First-principles data

Compound	Symmetry	Theory	Remark	Result
C6H12O2	No. 2	HSE06+D3(BJ)	doubtful	CBM effective mass 3.19 m_e
CrGaAl2	No. 139	DFT (LDA)	-	computed electronic band gap 0.00 eV